1. gallium mononitride, Ge substituting for Ga paired with the Ga vacancy (Ge(Ga)–V(Ga)), charge 0, spin 1, about C1 symmetry, nucleus: Ga with 4 N at 1.93 to 1.96 Å, 3.33 Å from the atom with the most spin: HSE06 (remark: the isotropic part lacks core polarization) smallest-magnitude principal value of the ⁶⁹Ga hyperfine tensor -48.2 MHz, ⁶⁹Ga A-tensor eigenvalue of intermediate magnitude -49.6 MHz, ⁶⁹Ga principal hyperfine coupling constant (largest in magnitude) -50.3 MHz
2. beta-gallium sesquioxide (space group C2/m), N substituting for O (N(O)), charge +2, spin 1/2, on the O site with 3 Ga at a mean 1.91 Å, about C1 symmetry, nucleus: Ga with 5 O at 1.92 to 2.09 Å and 1 N at 2.10 Å, 2.1 Å from the atom with the most spin: HSE06 (remark: the isotropic part lacks core polarization) smallest-magnitude principal value of the ⁶⁹Ga hyperfine tensor -51.0 MHz, ⁶⁹Ga A-tensor eigenvalue of intermediate magnitude -56.3 MHz, ⁶⁹Ga principal hyperfine coupling constant (largest in magnitude) -57.2 MHz